Calculated properties

- Au5Ag5Sn2 (C2/m), Ga substituting for Sn, 1 in 6: PBEsol density of states within about 0.4 eV of the Fermi level 0.292 states/eV per atom
- TiTa₂Mo₆ (P-31m, no. 162), silver dopant on a molybdenum site, substitution level 1/18: HSE06 density of states within about 0.4 eV of the Fermi level 0.572 states/eV per atom
- ordered Ba₀.₅Sr₀.₅Zn (P4/mmm, no. 123), neutral oxygen interstitial, cell size N_atoms = 32: SOGGA11 density of states within about 0.4 eV of the Fermi level 0.779 states/eV per atom
- HfNbTi2O8 (Pmm2), N substituting for O (site 8 of 8), 1 in 16: HSE06 density of states within about 0.4 eV of the Fermi level 0.104 states/eV per atom
- MgY₂Al (P4/mmm, no. 123): r²SCAN density of states within about 0.4 eV of the Fermi level 0.657 states/eV per atom
- Sc₃Fe₈Ga (R3m, no. 160): BLYP density of states within about 0.4 eV of the Fermi level 0.801 states/eV per atom, spin polarisation near the Fermi level -10.41 %, largest spin moment on one atom 1.673 μB
- SrMg₂Ag₄ (I4/mmm, no. 139): r²SCAN density of states within about 0.4 eV of the Fermi level 0.349 states/eV per atom
- Hf₂Si (dihafnium silicide) (I4/mcm, no. 140), niobium dopant on a hafnium site, substitution level 1/16: MS1 density of states within about 0.4 eV of the Fermi level 0.428 states/eV per atom
- RhCo₄ (P-6m2, no. 187): BLYP density of states within about 0.4 eV of the Fermi level 1.140 states/eV per atom, spin polarisation near the Fermi level -29.45 %, largest spin moment on one atom 1.770 μB
- SnSi₃CGe₃ (Amm2, no. 38), indium dopant on a silicon site (4-fold site), substitution level 1/12: MS-PBEl density of states within about 0.4 eV of the Fermi level 0.245 states/eV per atom
- NbSe2 (P63/mmc): GFN1-xTB (tight binding) density of states within about 0.4 eV of the Fermi level 1.002 states/eV per atom
- YPd₃Al₂ (P6₃/mmc, no. 194), neutral palladium vacancy (4-fold site), cell size N_atoms = 36: r2SCAN+SOC density of states within about 0.4 eV of the Fermi level 0.434 states/eV per atom
- Y6PAs5 (C2/m), neutral As vacancy (site 3 of 3), 36-atom cell: PBEsol density of states within about 0.4 eV of the Fermi level 0.219 states/eV per atom
- TaWS₃Se, neutral tungsten vacancy in a sheet, cell size N_atoms = 36: r2SCAN+SOC density of states within about 0.4 eV of the Fermi level 0.423 states/eV per atom
- Zr5Sb3Se (P63/mcm), Bi substituting for Sb, 1 in 12: vdW-DF-cx density of states within about 0.4 eV of the Fermi level 0.607 states/eV per atom
- TiNb₂TaC₄ (P4/mmm, no. 123), tungsten dopant on a titanium site, with 12.5% tungsten: r2SCAN+SOC density of states within about 0.4 eV of the Fermi level 0.326 states/eV per atom
- Co (Fm-3m), Be substituting for Co, 1 in 27: LDA density of states within about 0.4 eV of the Fermi level 1.284 states/eV per atom, spin polarisation near the Fermi level -42.35 %, net spin moment of the cell 40.01 μB, largest spin moment on one atom 1.547 μB
- MgNbIrNi (F-43m, no. 216), silver dopant on an iridium site, substitution level 1/8: r²SCAN density of states within about 0.4 eV of the Fermi level 0.771 states/eV per atom
- Ta2CSeTe (P3m1), Si substituting for C, 1 in 7: rev-vdW-DF2 density of states within about 0.4 eV of the Fermi level 0.276 states/eV per atom
- YPdAu₄ (R3m, no. 160): HSE06 density of states within about 0.4 eV of the Fermi level 0.367 states/eV per atom
- AuHf (P4/nmm): r²SCAN density of states within about 0.4 eV of the Fermi level 0.458 states/eV per atom
- V2AlC MAX phase (P63/mmc), W substituting for V, 1 in 16: PBEsol density of states within about 0.4 eV of the Fermi level 0.532 states/eV per atom
- ordered Ta₀.₅Nb₀.₅W₃ (P4/mmm, no. 123), neutral tantalum vacancy, cell size N_atoms = 32: r2SCAN+rVV10 density of states within about 0.4 eV of the Fermi level 0.514 states/eV per atom
- SrCa₂Au (P4/mmm, no. 123): OFR2 density of states within about 0.4 eV of the Fermi level 0.887 states/eV per atom
- La₅Pb₃Se (P6₃/mcm, no. 193): r²SCAN density of states within about 0.4 eV of the Fermi level 0.645 states/eV per atom
- SnGe3 (I-42d), neutral H interstitial, 32-atom cell: HISS density of states within about 0.4 eV of the Fermi level 0.133 states/eV per atom
- TiRuCoGe (F-43m, no. 216): BEEF-vdW density of states within about 0.4 eV of the Fermi level 0.552 states/eV per atom, spin polarisation near the Fermi level 62.12 %, largest spin moment on one atom 0.864 μB
- TaSn₂S₄Se₂ (P-3m1, no. 164), gallium dopant on a tin site, substitution level 1/8: LDA density of states within about 0.4 eV of the Fermi level 0.347 states/eV per atom
- Sc₈Ir₂CuAu₃In₂ (Pm, no. 6): HSE06 density of states within about 0.4 eV of the Fermi level 0.464 states/eV per atom, energy of mixing from Sc4IrCu2In and Sc4IrAu2In in the R-3m structure 0.905 meV/atom
- Nb2GaC MAX phase (P63/mmc): optPBE-vdW density of states within about 0.4 eV of the Fermi level 0.412 states/eV per atom
- CuRh₂Se₄ (I4₁/amd, no. 141): r²SCAN density of states within about 0.4 eV of the Fermi level 0.453 states/eV per atom
- MoReS₃Se (Cm, no. 8), neutral sulfur on the rhenium site (next to 6 S), cell size N_atoms = 24: rVV10 density of states within about 0.4 eV of the Fermi level 0.381 states/eV per atom